DFT results

With rMS-RPBEl, we obtain for substitutional Sn on the Pb site in Pb$_2$Ti$_6$O (P$\bar{3}$m1, #164) (1 out of 6) (remark: doubtful: it includes the strain energy of another functional's geometry) a substitution energy of -0.9 eV.
Calculations on substitutional Y on the Sr site in Zn$_2$IrSr (R3m, #160) (1 out of 8) with PET-OMat-S (machine-learned potential) yield a substitution energy of -0.4 eV.
Calculations on substitutional In on the Ti site in Pd$_3$Ti$_2$ (C2/m, #12) (1 out of 12) with vdW-DF2 (remark: doubtful: it includes the strain energy of another functional's geometry) yield a substitution energy of 0.3 eV.
With DFT-r2SCAN, we obtain for In substituting for Pd in PdCuZn2 (P4/mmm) (1 in 8) (remark: doubtful) a substitution energy of 1.8 eV.
Calculations on substitutional Cu on the Cr site in Cr$_2$La$_2$C$_3$ (C2/m, #12) (1 out of 8) with vdW-DF-cx (remark: doubtful: it includes the strain energy of another functional's geometry) yield a substitution energy of 1.3 eV.
With PET-MAD-S 1.6 (machine-learned potential), we obtain for Sc substituting for Ti in Be12Ti (I4/mmm) (1 in 4) a substitution energy of 0.4 eV.
Calculations on a sulfur atom occupying a bromine lattice site (S_Br) (next to 3 Na and 3 Sn) in a sheet of sodium tin tribromide (NaSnBr3) (substitution level 1/12) with DFT-HSE06 yield a substitution energy of 2.0 eV.
Calculations on Sb substituting for Sn (site 3 of 4) in La3Ru2Sn7 (P2/m) (1 in 14) with r²SCAN+SOC (remark: doubtful: it includes the strain energy of another functional's geometry) yield a substitution energy of -0.3 eV.
Calculations on substitutional Y on the Sr site in ZnPt$_2$MgSr (I$\bar{4}$m2, #119) (1 out of 5) with PET-OMAD-S (machine-learned potential) yield a substitution energy of -0.5 eV.
With N12, we obtain for substitutional N on the O site (next to 1 Ru) in layered perovskite RuSr$_2$O$_4$ (1 out of 20) (remark: doubtful: it includes the strain energy of another functional's geometry) a substitution energy of 4.2 eV.
With vdW-DF3-opt1, we obtain for substitutional Cd on the Cu site in Cu$_2$AgI$_4$ (P$\bar{4}$2m, #111) (1 out of 8) (remark: doubtful: it includes the strain energy of another functional's geometry) a substitution energy of -1.1 eV.
With DFT-PBEsol, we obtain for substitutional Sn on the Ti site (site 4 of 4) in Ti$_5$Zr$_2$HfN$_4$ (Pmm2, #25) (1 out of 15) a substitution energy of 3.2 eV.